First-principles data

- hexagonal Y-Pd-Sn compound YPdSn (space group P-62m, no. 189): GGA-PBEsol elastic constant C33 126.0 GPa, elastic constant C44 62.33 GPa, VRH Poisson's ratio 0.310
- MnNi5 (space group Cmmm), (010) surface, 10.5 Å film: HSE (remark: doubtful) WF 4.07 eV
- rhombohedral Sr4S3 (strontium sulfide) (space group R-3m, no. 166), (10-11) slab, 10.9 Å film: rev-vdW-DF2 calculated energy gap 0.00 eV
- tetragonal Ba2CaRuO6 (barium calcium ruthenium oxide) (space group I4/m, no. 87), neutral Ca antisite on the Ba site (Ca_Ba), 30-atom cell: GGA-PBEsol (remark: not the ground state; doubtful) spin polarization ratio near the Fermi energy 63.02 %, net spin magnetisation per cell 5.902 μB
- Ti2CrRh (space group P4/mmm), (110) surface, 6.4 Å film: DFT-LDA (remark: doubtful) E_surf 2.83 J/m²
- alpha-SnSe (space group Pnma): HSE calculated max. energy gap near EF 1.093 eV, calculated HOMO-LUMO energy gap ΔEHL 1.093 eV; vs experiment: band gap 0.9 eV (Pnma, indirect)
- monoclinic Hf3Nb3TiC7 (hafnium niobium titanium carbide) (space group Cm, no. 8), neutral Nb antisite on the Hf site (Nb_Hf) (site 3 of 3), 42-atom cell: optB86b-vdW electronic density of states near the Fermi level (within about 0.4 eV) 0.278 states/eV per atom
- Hf3TiAs4 (space group P3m1), V substituting for Ti, 1 in 4: PET-OMat-S (machine-learned potential) substitutional energy 1.32 eV